crystal & symmetry & case & theory & remark & result \\
\hline
TaNbAs2 & Imm2 & neutral Nb vacancy, under -2.4% of biaxial strain in the (001) plane ({001} on the underlying tetragonal axes), 36-atom cell & HSEsol & doubtful: the moment doesn't fit the electron count, so bands are partly filled on this k-mesh & calculated gap between the highest occupied and lowest unoccupied levels 0.000 eV; net spin magnetisation per cell 1.457 μB; maximum spin magnetic moment on a single atom 0.156 μB \\
trigonal ZrW$_{2}$O$_{8}$ & No. 164 & sheet, number of layers: 1 & LDA & - & conduction band minimum below the vacuum level 5.7 eV \\
Mo3 Re1 S10 Ta1 & - & 2D sheet & PBEsol & - & calculated maximum gap around the Fermi energy 0.745 eV; calculated gap between the highest occupied and lowest unoccupied levels 0.745 eV \\
hexagonal Zr$_{5}$Ge$_{3}$ & No. 193 & Sn-on-Ge substitution, 1 of 12 replaced & PBEsol & - & electronic density of states near the Fermi level (within about 0.4 eV) 0.550 states/eV per atom \\